DFT results

Within GGA-PBEsol, Sn5Se7 (C2/m) is found to have a calculated density of 6.11 g/cc, an energy above the convex hull of competing phases of 17 meV/atom and a DOS(EF) of 0.24 per eV per atom.

Within r²SCANh, MoSc17Cu18O36 (P-3m1) is found to have a calculated density of 4.69 g/cc and an energy above the convex hull of competing phases of 23 meV/atom.